Simulation summary

crystal & space group & system & method & calculated widest gap near the Fermi level [eV] & calculated gap between filled and empty levels [eV] \\
\hline
HfZrGe2O8 & I-4 & V_O⁰ defect (site 1 of 2), 24 atoms/cell & PBE & 2.757 & 2.757 \\
ScGa2AlN4 & P3m1 & - & HSE06 & 3.580 & 3.580 \\